Computed values

bare Mo(110) surface relative to amorphous HfO2 with 6.7 OH nm⁻², initial uptake of tetrakis(dimethylamido)hafnium after the inhibitor acetylacetone (enol) (100 Pa; a layer with a one-molecule gap in each cell wherever it stays), precursor at 10 Pa by transition-state theory on optB88-vdW//r2SCAN+rVV10 (no better than guessing on published processes) (remark: r2SCAN+rVV10 missed its lab check on sticking probabilities; first steps on ideal surfaces, not a film's selectivity; one patch of a glass that a learned potential made; the limits are for a further step that takes 1 s or no time; this approach missed its lab check on selectivity; uptake on HfO2 is rough; uptake on Mo(110) is rough) → lower limit of log10 of the uptake rate on Mo(110) over that on HfO2 (150 °C) -3.7, lower limit of log10 of the uptake rate on Mo(110) over that on HfO2 (250 °C) -3.0, lower limit of log10 of the uptake rate on Mo(110) over that on HfO2 (350 °C) -2.4, upper limit of log10 of the uptake rate on Mo(110) over that on HfO2 (150 °C) 7.0, upper limit of log10 of the uptake rate on Mo(110) over that on HfO2 (250 °C) 5.7, upper limit of log10 of the uptake rate on Mo(110) over that on HfO2 (350 °C) 4.8